| Compound | System | Functional | Remark | Result |
|---|---|---|---|---|
| non-crystalline In–Ga–Zn oxide with [In]:[Ga]:[Zn] = 2:3:1 | O atom (of a hydroxyl; neighbours In at 2.19 Å (which has 6 O), In at 2.20 Å (6 O), In at 2.32 Å (5 O); H at 1.005 Å; 1.01 Å from the defect) at interstitial H (charge +1; as a hydroxyl; nearest metals Ga at 2.6 Å, Zn at 2.6 Å, In at 2.7 Å, In at 2.7 Å and In at 2.7 Å), 1 eV broadening, energy scale calibrated to ZnO's measured peak | r2SCAN with a full core hole | such values missed their lab check; a learned potential made the glass; the structure isn't a minimum in HSE06; includes a lasting rearrangement of the glass | O K-edge XANES onset energy at σ = 0.25 Mb 533.18 eV; intensity-weighted mean energy of the O K-edge absorption (528–548 eV) 539.43 eV; energy of the 1st of 3 peaks in the oxygen K-edge X-ray absorption spectrum 534.3 eV; energy of the 2nd of 3 maxima in the oxygen K-edge X-ray absorption spectrum 539.3 eV; E_peak (O K-edge absorption, peak 3 of 3) 545.1 eV |
| amorphous In-Ga oxide (In:Ga = 3:1) | O atom (neighbours Ga at 1.95 Å (which has 6 O), In at 2.00 Å (4 O), In at 2.08 Å (5 O)), defect-free, quenched sample 5, 1 eV broadening, energy scale calibrated to ZnO's measured peak | r2SCAN with half a core hole | such values missed their lab check; a learned potential made the glass | O K-edge XANES onset energy at σ = 0.25 Mb 531.17 eV; intensity-weighted mean energy of the O K-edge absorption (528–548 eV) 538.77 eV; energy of the 1st of 5 peaks in the oxygen K-edge X-ray absorption spectrum 532.6 eV; energy of the 2nd of 5 maxima in the oxygen K-edge X-ray absorption spectrum 535.2 eV; E_peak (O K-edge absorption, peak 3 of 5) 538.2 eV; energy position of peak 4 of 5 in the O K-edge X-ray absorption near-edge structure 540.4 eV |
| amorphous oxide of In and Zn in the atomic ratio 2:1 | O atom (neighbours Zn at 2.06 Å (which has 4 O), In at 2.12 Å (5 O), In at 2.16 Å (5 O), In at 2.52 Å (6 O); 1.9 Å from the defect) at an O vacancy (charge +2; the missing O was bonded to 3 In; nearest metals In at 1.9 Å, In at 2.2 Å, In at 2.5 Å, In at 3.0 Å and In at 3.2 Å), 1 eV broadening, energy scale calibrated to ZnO's measured peak | r2SCAN with half a core hole | such values missed their lab check; a learned potential made the glass | O K-edge XANES onset energy at σ = 0.25 Mb 530.88 eV; intensity-weighted mean energy of the O K-edge absorption (528–548 eV) 538.30 eV; energy of the 1st of 4 peaks in the oxygen K-edge X-ray absorption spectrum 532.8 eV; energy of the 2nd of 4 maxima in the oxygen K-edge X-ray absorption spectrum 536.3 eV; E_peak (O K-edge absorption, peak 3 of 4) 541.8 eV; energy position of peak 4 of 4 in the O K-edge X-ray absorption near-edge structure 545.7 eV |
| amorphous In-Ga-Zn oxide (In:Ga:Zn = 1:1:2) | O atom (neighbours In at 2.05 Å (which has 6 O), In at 2.08 Å (6 O), In at 2.15 Å (6 O), Zn at 2.49 Å (5 O)), defect-free, quenched sample 5, 1 eV broadening, energy scale calibrated to ZnO's measured peak | r2SCAN with half a core hole | such values missed their lab check; a learned potential made the glass | O K-edge XANES onset energy at σ = 0.25 Mb 531.43 eV; intensity-weighted mean energy of the O K-edge absorption (528–548 eV) 538.37 eV; energy of the 1st of 3 peaks in the oxygen K-edge X-ray absorption spectrum 533.5 eV; energy of the 2nd of 3 maxima in the oxygen K-edge X-ray absorption spectrum 537.6 eV; E_peak (O K-edge absorption, peak 3 of 3) 540.3 eV |
| low-density amorphous structure of InGaZnO4 at 4.75 grams per cubic centimetre | random O atom, defect-free | r2SCAN with a full core hole | such values missed their lab check; a learned potential made the glass | mean of 64 site-resolved O K-edge NEXAFS onsets (threshold of 0.25 Mb, spectra broadened by 1 eV and calibrated to the experimental peak of ZnO) 531.86 eV; lower end of the range of oxygen K-edge onsets across 64 sites (defined at 0.25 Mb, 1 eV spectral broadening, energy axis calibrated with the measured ZnO peak) 530.51 eV; O K-edge onset (σ = 0.25 Mb, 1 eV broadening, calibrated to expt. ZnO peak, max. of 64 sites) 533.25 eV; 1σ(E_onset) for O K-edge absorption over 64 sites 0.52 eV; O K-edge absorption onset averaged over the 7 sites bonded to 2 Ga and 1 Zn (0.25 Mb threshold, 1 eV broadening, calibrated to the measured ZnO peak) 532.51 eV; O K-edge absorption onset averaged over the 9 sites bonded to 2 In and 1 Ga (0.25 Mb threshold, 1 eV broadening, calibrated to the measured ZnO peak) 531.62 eV |
| amorphous oxide of In and Ga in the atomic ratio 1:5 | O atom (neighbours Ga at 1.86 Å (which has 4 O), Ga at 2.03 Å (5 O), Ga at 2.13 Å (5 O), Ga at 2.17 Å (5 O)), defect-free, quenched sample 1, 1 eV broadening, energy scale calibrated to ZnO's measured peak | r2SCAN with half a core hole | such values missed their lab check; a learned potential made the glass | O K-edge XANES onset energy at σ = 0.25 Mb 532.77 eV; intensity-weighted mean energy of the O K-edge absorption (528–548 eV) 539.08 eV; energy of the 1st of 4 peaks in the oxygen K-edge X-ray absorption spectrum 534.9 eV; energy of the 2nd of 4 maxima in the oxygen K-edge X-ray absorption spectrum 538.2 eV; E_peak (O K-edge absorption, peak 3 of 4) 540.6 eV; energy position of peak 4 of 4 in the O K-edge X-ray absorption near-edge structure 545.5 eV |
| amorphous oxide of Ga and Zn in the atomic ratio 5:1 | O atom (of a hydroxyl; neighbours Ga at 1.89 Å (which has 4 O), Ga at 1.90 Å (4 O); H at 0.991 Å; 0.99 Å from the defect) at interstitial H (charge +1; as a hydroxyl; nearest metals Ga at 2.4 Å, Ga at 2.5 Å, Ga at 2.7 Å, Ga at 3.1 Å and Ga at 3.4 Å), 1 eV broadening, energy scale calibrated to ZnO's measured peak | r2SCAN with half a core hole | such values missed their lab check; a learned potential made the glass; includes a lasting rearrangement of the glass | O K-edge XANES onset energy at σ = 0.25 Mb 534.56 eV; intensity-weighted mean energy of the O K-edge absorption (528–548 eV) 540.59 eV; energy of the 1st of 3 peaks in the oxygen K-edge X-ray absorption spectrum 536.4 eV; energy of the 2nd of 3 maxima in the oxygen K-edge X-ray absorption spectrum 539.7 eV; E_peak (O K-edge absorption, peak 3 of 3) 543.7 eV |
| amorphous In-Ga-Zn oxide (In:Ga:Zn = 5:1:6) | O atom (neighbours Zn at 1.92 Å (which has 4 O), In at 2.12 Å (6 O), Zn at 2.16 Å (5 O), In at 2.16 Å (5 O)), defect-free, quenched sample 7, 1 eV broadening, energy scale calibrated to ZnO's measured peak | r2SCAN with half a core hole | such values missed their lab check; a learned potential made the glass | O K-edge XANES onset energy at σ = 0.25 Mb 531.30 eV; intensity-weighted mean energy of the O K-edge absorption (528–548 eV) 538.90 eV; energy of the 1st of 3 peaks in the oxygen K-edge X-ray absorption spectrum 534.7 eV; energy of the 2nd of 3 maxima in the oxygen K-edge X-ray absorption spectrum 539.3 eV; E_peak (O K-edge absorption, peak 3 of 3) 544.2 eV |
| non-crystalline In–Ga–Zn oxide with [In]:[Ga]:[Zn] = 1:4:1 | O atom (of a hydroxyl; neighbours Ga at 1.93 Å (which has 4 O), In at 2.21 Å (5 O); H at 0.974 Å; 0.97 Å from the defect) at interstitial H (charge +1; as a hydroxyl; nearest metals Ga at 2.4 Å, Ga at 2.6 Å, In at 2.6 Å, Zn at 2.8 Å and In at 3.3 Å), 1 eV broadening, energy scale calibrated to ZnO's measured peak | r2SCAN with half a core hole | such values missed their lab check; a learned potential made the glass; includes a lasting rearrangement of the glass | O K-edge XANES onset energy at σ = 0.25 Mb 533.75 eV; intensity-weighted mean energy of the O K-edge absorption (528–548 eV) 540.04 eV; energy of the 1st of 3 peaks in the oxygen K-edge X-ray absorption spectrum 535.3 eV; energy of the 2nd of 3 maxima in the oxygen K-edge X-ray absorption spectrum 538.3 eV; E_peak (O K-edge absorption, peak 3 of 3) 545.5 eV |
| non-crystalline In–Ga–Zn oxide with [In]:[Ga]:[Zn] = 2:1:2 | O atom (neighbours Ga at 1.91 Å (which has 4 O), Zn at 2.02 Å (4 O), Zn at 2.15 Å (4 O), In at 2.18 Å (5 O); 2.38 Å from the defect) at an O vacancy (charge +2; the missing O was bonded to 1 In, 1 Ga and 2 Zn; nearest metals Ga at 2.1 Å, Zn at 2.4 Å, In at 2.6 Å, Zn at 2.8 Å and In at 3.1 Å), 1 eV broadening, energy scale calibrated to ZnO's measured peak | LAK with a full core hole on r2SCAN geometries | such values missed their lab check; a learned potential made the glass; includes a lasting rearrangement of the glass | O K-edge XANES onset energy at σ = 0.25 Mb 532.03 eV; intensity-weighted mean energy of the O K-edge absorption (528–548 eV) 538.48 eV; energy of the 1st of 4 peaks in the oxygen K-edge X-ray absorption spectrum 533.2 eV; energy of the 2nd of 4 maxima in the oxygen K-edge X-ray absorption spectrum 540.7 eV; E_peak (O K-edge absorption, peak 3 of 4) 543.9 eV; energy position of peak 4 of 4 in the O K-edge X-ray absorption near-edge structure 546.7 eV |
| non-crystalline In–Ga–Zn oxide with [In]:[Ga]:[Zn] = 10:1:1 | O atom (neighbours In at 2.07 Å (which has 5 O), In at 2.08 Å (5 O), In at 2.17 Å (6 O); 2.62 Å from the defect) at an O vacancy (charge 0; the missing O was bonded to 3 In and 1 Zn; nearest metals In at 2.1 Å, In at 2.1 Å, Zn at 2.6 Å, In at 2.9 Å and Zn at 3.7 Å), 1 eV broadening, energy scale calibrated to ZnO's measured peak | LAK with a full core hole on r2SCAN geometries | such values missed their lab check; a learned potential made the glass | O K-edge XANES onset energy at σ = 0.25 Mb 531.04 eV; intensity-weighted mean energy of the O K-edge absorption (528–548 eV) 538.16 eV; energy of the 1st of 3 peaks in the oxygen K-edge X-ray absorption spectrum 532.9 eV; energy of the 2nd of 3 maxima in the oxygen K-edge X-ray absorption spectrum 538.3 eV; E_peak (O K-edge absorption, peak 3 of 3) 546.7 eV |
| non-crystalline In–Ga–Zn oxide with [In]:[Ga]:[Zn] = 4:2:3 | O atom (neighbours Ga at 1.97 Å (which has 5 O), Zn at 2.06 Å (5 O), In at 2.17 Å (6 O), In at 2.20 Å (5 O)), defect-free, quenched sample 6, 1 eV broadening, energy scale calibrated to ZnO's measured peak | r2SCAN with a full core hole | such values missed their lab check; a learned potential made the glass | O K-edge XANES onset energy at σ = 0.25 Mb 531.84 eV; intensity-weighted mean energy of the O K-edge absorption (528–548 eV) 538.80 eV; energy of the 1st of 3 peaks in the oxygen K-edge X-ray absorption spectrum 534.2 eV; energy of the 2nd of 3 maxima in the oxygen K-edge X-ray absorption spectrum 538.2 eV; E_peak (O K-edge absorption, peak 3 of 3) 540.8 eV |
| amorphous Ga-Zn oxide (Ga:Zn = 2:1) | O atom (neighbours Ga at 1.82 Å (which has 4 O), Ga at 1.94 Å (4 O), Ga at 1.95 Å (4 O); 1.69 Å from the defect) at an O vacancy (charge +2; the missing O was bonded to 2 Ga and 1 Zn; nearest metals Ga at 1.9 Å, Ga at 2.1 Å, Zn at 2.5 Å, Ga at 3.4 Å and Ga at 3.5 Å), 1 eV broadening, energy scale calibrated to ZnO's measured peak | r2SCAN with half a core hole | such values missed their lab check; a learned potential made the glass | O K-edge XANES onset energy at σ = 0.25 Mb 533.15 eV; intensity-weighted mean energy of the O K-edge absorption (528–548 eV) 539.01 eV; energy of the 1st of 2 peaks in the oxygen K-edge X-ray absorption spectrum 535.3 eV; energy of the 2nd of 2 maxima in the oxygen K-edge X-ray absorption spectrum 540.5 eV |
| amorphous oxide of In and Zn in the atomic ratio 1:1 | O atom (neighbours Zn at 1.99 Å (which has 4 O), In at 2.10 Å (6 O), In at 2.23 Å (6 O), In at 2.28 Å (5 O)), defect-free, quenched sample 5, 1 eV broadening, energy scale calibrated to ZnO's measured peak | r2SCAN with a full core hole | such values missed their lab check; a learned potential made the glass | O K-edge XANES onset energy at σ = 0.25 Mb 531.84 eV; intensity-weighted mean energy of the O K-edge absorption (528–548 eV) 538.19 eV; energy of the 1st of 2 peaks in the oxygen K-edge X-ray absorption spectrum 534.0 eV; energy of the 2nd of 2 maxima in the oxygen K-edge X-ray absorption spectrum 537.6 eV |
| non-crystalline In–Ga–Zn oxide with [In]:[Ga]:[Zn] = 4:1:1 | O atom (neighbours Ga at 1.79 Å (which has 4 O), In at 2.05 Å (5 O), In at 2.22 Å (6 O)), defect-free, quenched sample 5, 1 eV broadening, energy scale calibrated to ZnO's measured peak | LAK with a full core hole on r2SCAN geometries | such values missed their lab check; a learned potential made the glass | O K-edge XANES onset energy at σ = 0.25 Mb 531.86 eV; intensity-weighted mean energy of the O K-edge absorption (528–548 eV) 538.68 eV; energy of the 1st of 4 peaks in the oxygen K-edge X-ray absorption spectrum 533.7 eV; energy of the 2nd of 4 maxima in the oxygen K-edge X-ray absorption spectrum 535.2 eV; E_peak (O K-edge absorption, peak 3 of 4) 537.0 eV; energy position of peak 4 of 4 in the O K-edge X-ray absorption near-edge structure 545.3 eV |
| amorphous oxide of Ga and Zn in the atomic ratio 1:1 | O atom (neighbours Ga at 1.79 Å (which has 4 O), Ga at 1.80 Å (4 O)), defect-free, quenched sample 8, rearranged to a lower form, 1 eV broadening, energy scale calibrated to ZnO's measured peak | LAK with a full core hole on r2SCAN geometries | such values missed their lab check; a learned potential made the glass | O K-edge XANES onset energy at σ = 0.25 Mb 531.67 eV; intensity-weighted mean energy of the O K-edge absorption (528–548 eV) 538.50 eV; energy of the 1st of 6 peaks in the oxygen K-edge X-ray absorption spectrum 532.9 eV; energy of the 2nd of 6 maxima in the oxygen K-edge X-ray absorption spectrum 534.7 eV; E_peak (O K-edge absorption, peak 3 of 6) 536.6 eV; energy position of peak 4 of 6 in the O K-edge X-ray absorption near-edge structure 539.2 eV |
| amorphous In-Ga-Zn oxide (In:Ga:Zn = 2:1:3) | O atom (neighbours Zn at 1.98 Å (which has 4 O), In at 2.05 Å (4 O), In at 2.22 Å (6 O); 2.28 Å from the defect) at an O vacancy (charge +2; the missing O was bonded to 3 In and 1 Zn; nearest metals Zn at 2.1 Å, In at 2.2 Å, In at 2.4 Å, In at 2.6 Å and In at 3.5 Å), 1 eV broadening, energy scale calibrated to ZnO's measured peak | r2SCAN with a full core hole | such values missed their lab check; a learned potential made the glass; includes a lasting rearrangement of the glass | O K-edge XANES onset energy at σ = 0.25 Mb 531.15 eV; intensity-weighted mean energy of the O K-edge absorption (528–548 eV) 538.17 eV; energy of the 1st of 4 peaks in the oxygen K-edge X-ray absorption spectrum 532.4 eV; energy of the 2nd of 4 maxima in the oxygen K-edge X-ray absorption spectrum 534.3 eV; E_peak (O K-edge absorption, peak 3 of 4) 539.9 eV; energy position of peak 4 of 4 in the O K-edge X-ray absorption near-edge structure 545.7 eV |
| non-crystalline In–Ga–Zn oxide with [In]:[Ga]:[Zn] = 3:2:1 | O atom (of a hydroxyl; neighbours In at 2.12 Å (which has 6 O), In at 2.26 Å (6 O); H at 0.976 Å; 0.98 Å from the defect) at interstitial H (charge +1; as a hydroxyl; nearest metals Ga at 2.5 Å, In at 2.6 Å, In at 2.7 Å, In at 2.8 Å and In at 2.8 Å), 1 eV broadening, energy scale calibrated to ZnO's measured peak | LAK with a full core hole on r2SCAN geometries | such values missed their lab check; a learned potential made the glass | O K-edge XANES onset energy at σ = 0.25 Mb 533.61 eV; intensity-weighted mean energy of the O K-edge absorption (528–548 eV) 539.42 eV; energy of the 1st of 3 peaks in the oxygen K-edge X-ray absorption spectrum 536.4 eV; energy of the 2nd of 3 maxima in the oxygen K-edge X-ray absorption spectrum 539.7 eV; E_peak (O K-edge absorption, peak 3 of 3) 546.6 eV |
| amorphous oxide of In and Ga in the atomic ratio 1:2 | O atom (neighbours Ga at 1.92 Å (which has 5 O), In at 2.13 Å (6 O), In at 2.14 Å (6 O), In at 2.38 Å (6 O)), defect-free, quenched sample 3, 1 eV broadening, energy scale calibrated to ZnO's measured peak | LAK with a full core hole on r2SCAN geometries | such values missed their lab check; a learned potential made the glass | O K-edge XANES onset energy at σ = 0.25 Mb 531.89 eV; intensity-weighted mean energy of the O K-edge absorption (528–548 eV) 538.69 eV; energy of the 1st of 4 peaks in the oxygen K-edge X-ray absorption spectrum 533.8 eV; energy of the 2nd of 4 maxima in the oxygen K-edge X-ray absorption spectrum 536.2 eV; E_peak (O K-edge absorption, peak 3 of 4) 539.7 eV; energy position of peak 4 of 4 in the O K-edge X-ray absorption near-edge structure 544.0 eV |
| amorphous Ga-Zn oxide (Ga:Zn = 1:2) | O atom (of a hydroxyl; neighbours Zn at 2.00 Å (which has 4 O), Zn at 2.05 Å (4 O), Zn at 2.34 Å (5 O); H at 0.981 Å; 0.98 Å from the defect) at interstitial H (charge +1; as a hydroxyl; nearest metals Zn at 2.3 Å, Zn at 2.4 Å, Ga at 2.6 Å, Zn at 2.7 Å and Zn at 3.1 Å), 1 eV broadening, energy scale calibrated to ZnO's measured peak | LAK with a full core hole on r2SCAN geometries | such values missed their lab check; a learned potential made the glass; includes a lasting rearrangement of the glass | O K-edge XANES onset energy at σ = 0.25 Mb 533.62 eV; intensity-weighted mean energy of the O K-edge absorption (528–548 eV) 539.33 eV; energy of the 1st of 3 peaks in the oxygen K-edge X-ray absorption spectrum 536.7 eV; energy of the 2nd of 3 maxima in the oxygen K-edge X-ray absorption spectrum 539.0 eV; E_peak (O K-edge absorption, peak 3 of 3) 546.4 eV |
| amorphous In-Ga-Zn oxide (In:Ga:Zn = 3:1:1) | O atom (neighbours Zn at 1.97 Å (which has 4 O), In at 2.10 Å (5 O), In at 2.20 Å (6 O)), defect-free, quenched sample 5, 1 eV broadening, energy scale calibrated to ZnO's measured peak | LAK with a full core hole on r2SCAN geometries | such values missed their lab check; a learned potential made the glass | O K-edge XANES onset energy at σ = 0.25 Mb 531.41 eV; intensity-weighted mean energy of the O K-edge absorption (528–548 eV) 538.00 eV; energy of the 1st of 2 peaks in the oxygen K-edge X-ray absorption spectrum 534.1 eV; energy of the 2nd of 2 maxima in the oxygen K-edge X-ray absorption spectrum 538.2 eV |
| non-crystalline In–Ga–Zn oxide with [In]:[Ga]:[Zn] = 1:3:6 | O atom (neighbours Zn at 1.92 Å (which has 4 O), Zn at 1.94 Å (4 O), In at 2.02 Å (4 O)), defect-free, quenched sample 7, 1 eV broadening, energy scale calibrated to ZnO's measured peak | r2SCAN with a full core hole | such values missed their lab check; a learned potential made the glass | O K-edge XANES onset energy at σ = 0.25 Mb 531.39 eV; intensity-weighted mean energy of the O K-edge absorption (528–548 eV) 538.44 eV; energy of the 1st of 3 peaks in the oxygen K-edge X-ray absorption spectrum 533.5 eV; energy of the 2nd of 3 maxima in the oxygen K-edge X-ray absorption spectrum 535.6 eV; E_peak (O K-edge absorption, peak 3 of 3) 543.2 eV |
| amorphous oxide of In and Zn in the atomic ratio 5:1 | O atom (neighbours In at 2.03 Å (which has 5 O), In at 2.06 Å (5 O), In at 2.12 Å (5 O)), defect-free, quenched sample 5, 1 eV broadening, energy scale calibrated to ZnO's measured peak | r2SCAN with half a core hole | such values missed their lab check; a learned potential made the glass | O K-edge XANES onset energy at σ = 0.25 Mb 531.40 eV; intensity-weighted mean energy of the O K-edge absorption (528–548 eV) 538.64 eV; energy of the 1st of 3 peaks in the oxygen K-edge X-ray absorption spectrum 533.6 eV; energy of the 2nd of 3 maxima in the oxygen K-edge X-ray absorption spectrum 538.0 eV; E_peak (O K-edge absorption, peak 3 of 3) 543.4 eV |
| amorphous Ga-Zn oxide (Ga:Zn = 1:5) | O atom (neighbours Ga at 1.82 Å (which has 4 O), Zn at 1.97 Å (4 O), Zn at 2.04 Å (4 O), Zn at 2.07 Å (4 O)), defect-free, quenched sample 5, 1 eV broadening, energy scale calibrated to ZnO's measured peak | r2SCAN with a full core hole | such values missed their lab check; a learned potential made the glass | O K-edge XANES onset energy at σ = 0.25 Mb 532.66 eV; intensity-weighted mean energy of the O K-edge absorption (528–548 eV) 538.59 eV; energy of the sole O K-edge XANES peak 537.7 eV |